At the MACE-MPA-0 (machine-learned potential) level, SnMg2GeO6 (No. 146) shows a highest zone-center phonon frequency of the computed cell of 676.9 cm-1.

According to PET-OMat-S+D3(BJ) (machine-learned potential), Ag4K2Cl4IBr (No. 6) has a highest zone-center phonon frequency of the computed cell of 226.6 cm-1.

According to SevenNet-l3i5 (machine-learned potential), La4ZnMgO8 (No. 65) has a highest zone-center phonon frequency of the computed cell of 665.1 cm-1.

According to DFT-PBEsol, GaAlAs2 (No. 8) has a highest zone-center phonon frequency of the computed cell of 357.9 cm-1.

According to MACE-MPA-0 (machine-learned potential), Ta2NbVO10 (Pm) has a highest zone-center phonon frequency of the computed cell of 951.9 cm-1.

According to DFT-PBEsol, BaSr4Ta2Nb2O15 (P3m1) has a highest zone-center phonon frequency of the computed cell of 877.1 cm-1.

According to DFT-PBEsol, GeBi2Te4 (No. 119) has a highest zone-center phonon frequency of the computed cell of 105.8 cm-1.

At the MACE-MPA-0 (machine-learned potential) level, CdZn3Te4 (No. 215) shows a highest zone-center phonon frequency of the computed cell of 159.1 cm-1 and a mixing energy relative to ZnTe and CdTe in the F-43m structure of 10.29 meV atom⁻¹.

At the DFT-PBE level, Cu2CdZnF8 (No. 97) shows a highest zone-center phonon frequency of the computed cell of 477.6 cm-1 and a maximum spin magnetic moment on a single atom of 0.706 μ_B.

According to DFT-PBEsol, potassium tetrabromopalladate (No. 123) has a highest zone-center phonon frequency of the computed cell of 258.4 cm-1.

According to DFT-PBE, AlSc3N4 (No. 221) has a highest zone-center phonon frequency of the computed cell of 548.8 cm-1.

According to PBE+D3, Pb2K4P2BrCl (No. 71) (remark: doubtful: the k-mesh, or the interpolation on it, may be too coarse) has a highest zone-center phonon frequency of the computed cell of 268.9 cm-1.

At the DFT-PBEsol level, NaNbO3 (R3c) shows a highest zone-center phonon frequency of the computed cell of 903.8 cm-1.

According to DFT-PBE, Ga4SbAs3 (P-43m) has a highest zone-center phonon frequency of the computed cell of 236.6 cm-1 and a mixing energy relative to GaAs and GaSb in the F-43m structure of 24.85 meV atom⁻¹.

At the PET-OMAD-S (machine-learned potential) level, InGaP2 (Pmn21) shows a highest zone-center phonon frequency of the computed cell of 356.9 cm-1.

At the SevenNet-0 (machine-learned potential) level, Pb4Zr2HfSnO12 (I4mm) shows a highest zone-center phonon frequency of the computed cell of 775.7 cm-1.

According to DFT (LDA), PbGeSe2 (No. 11) has a highest zone-center phonon frequency of the computed cell of 149.1 cm-1.

According to GFN1-xTB (tight binding), GaAl3P4 (No. 215) has a highest zone-center phonon frequency of the computed cell of 369.1 cm-1.

According to rigid-ion Morse (force field), Si3GeO8 (No. 143) has a highest zone-center phonon frequency of the computed cell of 1117 cm-1.

According to DFT-PBE, In4SbAs3 (No. 215) (remark: doubtful) has a highest zone-center phonon frequency of the computed cell of 189.9 cm-1.

At the PET-OMAD-S (machine-learned potential) level, Si7Ge (No. 215) shows a highest zone-center phonon frequency of the computed cell of 494.4 cm-1 and an alloy formation energy referenced to the Fd-3m phases of germanium and silicon of 4.167 meV atom⁻¹.

At the MACE-MPA-0 (machine-learned potential) level, Sb2NbAsO10 (Amm2) shows a highest zone-center phonon frequency of the computed cell of 885.2 cm-1.

According to DFT-PBEsol, GaIn3N4 (No. 215) has a highest zone-center phonon frequency of the computed cell of 596.0 cm-1 and a mixing energy relative to InN and GaN in the F-43m structure of 30.02 meV atom⁻¹.

According to DFT-PBEsol, zirconium orthosilicate (No. 26) has a highest zone-center phonon frequency of the computed cell of 1096 cm-1.